DFT results

r2SCAN+rVV10 predicts that C26H6F10N2 [#2] has an effective hole mass 18° away from the [111] direction of 3.5 m₀, an effective hole mass 10° away from the [01−1] direction of 5.2 m₀ and a m* of holes at 16° from the normal to (100) of 12 m₀.
r2SCAN gives KGdTe2O8 [#63] an electron band mass of 0.55 m₀.